Computed values

Within DFT (PBEsol), a 3-atom Rh cluster on bare distorted cubic TaN(100) (lowest-energy structure found, unreacted with the surface) (remark: the same calculation in r2SCAN+rVV10 missed its lab check; a soft, vacancy-free slab, unlike the real crystal) is found to have a −E$_{form}$ per atom of the adsorbed cluster, relative to isolated adatoms (positive = stable) of 0.30 eV, an energy cost of splitting off one atom as an isolated adatom of 0.50 eV, an energy per atom above the bulk-metal reference of 1.14 eV and an average energy per atom needed to remove all atoms of the cluster from the surface to vacuum as free atoms of 5.54 eV. a 6-atom W cluster on bare MgO(100) (lowest form found, unreacted with the surface) was studied in r²SCAN+rVV10 (remark: this method missed its lab check), where its −E$_{form}$ per atom of the adsorbed cluster, relative to isolated adatoms (positive = stable) equals 3.54 eV, its energy cost of splitting off one atom as an isolated adatom equals 4.50 eV, its energy per atom above the bulk-metal reference equals 3.44 eV, its average energy per atom needed to remove all atoms of the cluster from the surface to vacuum as free atoms equals 4.91 eV, its energy to split into supported clusters of 4 and 2 atoms equals 5.68 eV and its energy to split into supported clusters of 3 and 3 atoms equals 6.56 eV. Within r²SCAN+rVV10, a 2-atom Rh cluster on Ru(0001), with a quarter layer of O in hcp hollows (2×2) (lowest form found, unreacted with the surface) (remark: this method missed its lab check; the program warned about an electronic state; the slab's magnetism may be an artefact) is found to have a −E$_{form}$ per atom of the adsorbed cluster, relative to isolated adatoms (positive = stable) of 0.30 eV and an energy cost of splitting off one atom as an isolated adatom of 0.61 eV. Within DFT (PBEsol), an adsorbed Cu cluster of 6 atoms on alpha-cristobalite SiO$_{2}$ (101) having 4.9 NH$_{2}$ sites per nm² (lowest-energy structure found, unreacted with the surface) (remark: the same calculation in r2SCAN+rVV10 missed its lab check; may include a change of the surface itself; the surface is metastable, as it has a lower form) is found to have a −E$_{form}$ per atom of the adsorbed cluster, relative to isolated adatoms (positive = stable) of 1.44 eV, an energy cost of splitting off one atom as an isolated adatom of 2.02 eV, an energy per atom above the bulk-metal reference of 1.58 eV, an average energy per atom needed to remove all atoms of the cluster from the surface to vacuum as free atoms of 2.50 eV, an energy to split into supported clusters of 4 and 2 atoms of 1.67 eV and an energy to split into supported clusters of 3 and 3 atoms of 2.34 eV. an adsorbed tin cluster of 3 atoms on the clean Ti-terminated TiN(111) surface (lowest-energy structure found, unreacted with the surface) was studied in r²SCAN+rVV10 (remark: this method missed its lab check; a much lower form may have been missed; the program warned about an electronic state; the slab's magnetism may be an artefact), where its −E$_{form}$ per atom of the adsorbed cluster, relative to isolated adatoms (positive = stable) equals 0.15 eV, its energy cost of splitting off one atom as an isolated adatom equals 0.14 eV and its average energy per atom needed to remove all atoms of the cluster from the surface to vacuum as free atoms equals 4.68 eV. a supported cluster of 4 nickel atoms on bare β-Mo$_{2}$N(001) (lowest-energy structure found, unreacted with the surface) was studied in r²SCAN+rVV10 (remark: this method missed its lab check; the slab's magnetism may be an artefact), where its −E$_{form}$ per atom of the adsorbed cluster, relative to isolated adatoms (positive = stable) equals 0.20 eV, its energy per atom above the bulk-metal reference equals 0.59 eV, its average energy per atom needed to remove all atoms of the cluster from the surface to vacuum as free atoms equals 4.25 eV and its energy to split into supported clusters of 2 and 2 atoms equals 1.12 eV. Within RPBE, a 6-atom Mo cluster on Mo(110) (lowest form found, unreacted with the surface) (remark: the same calculation in r2SCAN+rVV10 missed its lab check) is found to have a −E$_{form}$ per atom of the adsorbed cluster, relative to isolated adatoms (positive = stable) of 0.41 eV, an energy cost of splitting off one atom as an isolated adatom of 0.76 eV, an energy per atom above the bulk-metal reference of 0.53 eV, an average energy per atom needed to remove all atoms of the cluster from the surface to vacuum as free atoms of 5.12 eV, an energy to split into supported clusters of 4 and 2 atoms of 0.72 eV and an energy to split into supported clusters of 3 and 3 atoms of 1.00 eV. a 4-atom Au cluster on a free monolayer of MoS2, with one top S in 16 missing (lowest form found, unreacted with the surface) was studied in DFT (PBEsol) (remark: the same calculation in r2SCAN+rVV10 missed its lab check; each separated part has a vacancy of its own), where its −E$_{form}$ per atom of the adsorbed cluster, relative to isolated adatoms (positive = stable) equals -0.48 eV, its energy cost of splitting off one atom as an isolated adatom equals -0.59 eV and its energy to split into supported clusters of 2 and 2 atoms equals -0.42 eV. a 2-atom Au cluster on bare GaAs(110) (lowest form found, unreacted with the surface) was studied in rev-vdW-DF2 (remark: the same calculation in r2SCAN+rVV10 missed its lab check), where its −E$_{form}$ per atom of the adsorbed cluster, relative to isolated adatoms (positive = stable) equals 0.45 eV, its energy cost of splitting off one atom as an isolated adatom equals 0.90 eV, its energy per atom above the bulk-metal reference equals 0.68 eV and its average energy per atom needed to remove all atoms of the cluster from the surface to vacuum as free atoms equals 2.69 eV. a 3-atom Rh cluster on bare monoclinic HfO2(-111) (lowest form found, unreacted with the surface) was studied in r²SCAN+rVV10 (remark: this method missed its lab check; rests on an intact structure that is metastable against reacting with the surface), where its −E$_{form}$ per atom of the adsorbed cluster, relative to isolated adatoms (positive = stable) equals 0.84 eV and its energy cost of splitting off one atom as an isolated adatom equals 1.19 eV. Within r²SCAN+rVV10, the clean GaN(10$\bar{1}$0) surface with an adsorbed Sb_3 cluster (lowest-energy structure found, unreacted with the surface) (remark: this method missed its lab check) is found to have a −E$_{form}$ per atom of the adsorbed cluster, relative to isolated adatoms (positive = stable) of 0.65 eV, an energy cost of splitting off one atom as an isolated adatom of 0.50 eV and an average energy per atom needed to remove all atoms of the cluster from the surface to vacuum as free atoms of 3.02 eV. Within HSE06+D3(BJ)//r²SCAN+rVV10, a 4-atom Ni cluster on Si(111), with one CH3 on each top Si atom (lowest form found, unreacted with the surface) (remark: the same calculation in r2SCAN+rVV10 missed its lab check; an atom lies within the surface; may include a change of the surface itself; includes the cost of raising sunken adatoms to the surface; the flat form isn't level) is found to have a −E$_{form}$ per atom of the adsorbed cluster, relative to isolated adatoms (positive = stable) of -0.17 eV. Within DFT (PBEsol), 3-atom ruthenium cluster on the (111) surface of platinum (lowest-energy structure found, unreacted with the surface) (remark: the same calculation in r2SCAN+rVV10 missed its lab check; its magnetic state differs between methods) is found to have a −E$_{form}$ per atom of the adsorbed cluster, relative to isolated adatoms (positive = stable) of 0.68 eV, an energy cost of splitting off one atom as an isolated adatom of 1.11 eV, an energy per atom above the bulk-metal reference of 1.81 eV and an average energy per atom needed to remove all atoms of the cluster from the surface to vacuum as free atoms of 5.95 eV. Within DFT (PBEsol), 4-atom tantalum cluster on the (100) surface of copper (lowest-energy structure found, unreacted with the surface) (remark: the same calculation in r2SCAN+rVV10 missed its lab check) is found to have a −E$_{form}$ per atom of the adsorbed cluster, relative to isolated adatoms (positive = stable) of 1.87 eV, an energy cost of splitting off one atom as an isolated adatom of 2.81 eV, an energy per atom above the bulk-metal reference of 1.80 eV, an average energy per atom needed to remove all atoms of the cluster from the surface to vacuum as free atoms of 7.13 eV and an energy to split into supported clusters of 2 and 2 atoms of 3.09 eV. a 2-atom Bi cluster on W(110) (lowest form found, unreacted with the surface) was studied in r²SCAN+rVV10 (remark: this method missed its lab check), where its −E$_{form}$ per atom of the adsorbed cluster, relative to isolated adatoms (positive = stable) equals -0.06 eV, its energy cost of splitting off one atom as an isolated adatom equals -0.12 eV and its average energy per atom needed to remove all atoms of the cluster from the surface to vacuum as free atoms equals 4.38 eV. Within r²SCAN+rVV10, a supported cluster of 5 rhodium atoms on bare β-Si$_{3}$N$_{4}$(0001) (lowest-energy structure found, unreacted with the surface) (remark: this method missed its lab check; the surface is metastable, as it has a lower form; the flat form isn't level) is found to have a −E$_{form}$ per atom of the adsorbed cluster, relative to isolated adatoms (positive = stable) of 0.11 eV, an energy cost of splitting off one atom as an isolated adatom of 0.11 eV, an energy per atom above the bulk-metal reference of 0.64 eV, an average energy per atom needed to remove all atoms of the cluster from the surface to vacuum as free atoms of 5.15 eV and an energy to split into supported clusters of 3 and 2 atoms of -0.53 eV. Within RPBE, 3-atom ruthenium cluster on the (0001) surface of cobalt (lowest-energy structure found, unreacted with the surface) (remark: the same calculation in r2SCAN+rVV10 missed its lab check; its magnetic state differs between methods) is found to have a −E$_{form}$ per atom of the adsorbed cluster, relative to isolated adatoms (positive = stable) of 0.35 eV, an energy cost of splitting off one atom as an isolated adatom of 0.72 eV, an energy per atom above the bulk-metal reference of 1.44 eV and an average energy per atom needed to remove all atoms of the cluster from the surface to vacuum as free atoms of 4.53 eV. a 4-atom Bi cluster on a single sheet of h-BN (lowest-energy structure found, unreacted with the surface) was studied in HSE06+D3(BJ)//r²SCAN+rVV10 (remark: the same calculation in r2SCAN+rVV10 missed its lab check), where its −E$_{form}$ per atom of the adsorbed cluster, relative to isolated adatoms (positive = stable) equals 1.98 eV, its average energy per atom needed to remove all atoms of the cluster from the surface to vacuum as free atoms equals 2.25 eV and its energy to split into supported clusters of 2 and 2 atoms equals 3.31 eV. a 5-atom Cu cluster on bare hexagonal La2O3(0001) (lowest-energy structure found, unreacted with the surface) was studied in rev-vdW-DF2 (remark: the same calculation in r2SCAN+rVV10 missed its lab check), where its −E$_{form}$ per atom of the adsorbed cluster, relative to isolated adatoms (positive = stable) equals 1.23 eV, its energy cost of splitting off one atom as an isolated adatom equals 1.45 eV, its energy per atom above the bulk-metal reference equals 1.28 eV, its average energy per atom needed to remove all atoms of the cluster from the surface to vacuum as free atoms equals 2.31 eV and its energy to split into supported clusters of 3 and 2 atoms equals 1.55 eV. Within DFT (PBEsol), Cu_4 on graphene (lowest-energy structure found, unreacted with the surface) (remark: the same calculation in r2SCAN+rVV10 missed its lab check) is found to have a −E$_{form}$ per atom of the adsorbed cluster, relative to isolated adatoms (positive = stable) of 1.49 eV, an energy cost of splitting off one atom as an isolated adatom of 1.97 eV, an energy per atom above the bulk-metal reference of 2.04 eV, an average energy per atom needed to remove all atoms of the cluster from the surface to vacuum as free atoms of 2.04 eV and an energy to split into supported clusters of 2 and 2 atoms of 1.43 eV. Within r²SCAN+rVV10, a supported Ru_5 cluster on a single layer of WS$_{2}$ (lowest-energy structure found, unreacted with the surface) (remark: this method missed its lab check) is found to have a −E$_{form}$ per atom of the adsorbed cluster, relative to isolated adatoms (positive = stable) of 1.32 eV, an energy cost of splitting off one atom as an isolated adatom of 1.85 eV, an energy per atom above the bulk-metal reference of 2.83 eV and an average energy per atom needed to remove all atoms of the cluster from the surface to vacuum as free atoms of 3.84 eV. Within HSE06+D3(BJ)//r²SCAN+rVV10, a supported Ti_2 cluster on a single layer of WSe$_{2}$ (lowest-energy structure found, unreacted with the surface) (remark: the same calculation in r2SCAN+rVV10 missed its lab check) is found to have a −E$_{form}$ per atom of the adsorbed cluster, relative to isolated adatoms (positive = stable) of 0.44 eV, an energy cost of splitting off one atom as an isolated adatom of 0.88 eV and an average energy per atom needed to remove all atoms of the cluster from the surface to vacuum as free atoms of 1.98 eV. a 6-atom In cluster on bare α-Al2O3(0001) (lowest form found, unreacted with the surface) was studied in DFT (PBEsol) (remark: the same calculation in r2SCAN+rVV10 missed its lab check), where its −E$_{form}$ per atom of the adsorbed cluster, relative to isolated adatoms (positive = stable) equals 0.66 eV, its energy cost of splitting off one atom as an isolated adatom equals 1.01 eV, its average energy per atom needed to remove all atoms of the cluster from the surface to vacuum as free atoms equals 2.29 eV, its energy to split into supported clusters of 4 and 2 atoms equals 0.82 eV and its energy to split into supported clusters of 3 and 3 atoms equals 1.66 eV. a 4-atom Cu cluster on bare AlN(10-10) (lowest form found, unreacted with the surface) was studied in r²SCAN+rVV10 (remark: this method missed its lab check; the flat form isn't level), where its −E$_{form}$ per atom of the adsorbed cluster, relative to isolated adatoms (positive = stable) equals 0.62 eV, its energy cost of splitting off one atom as an isolated adatom equals 0.75 eV, its energy per atom above the bulk-metal reference equals 1.02 eV, its average energy per atom needed to remove all atoms of the cluster from the surface to vacuum as free atoms equals 3.12 eV and its energy to split into supported clusters of 2 and 2 atoms equals 0.87 eV.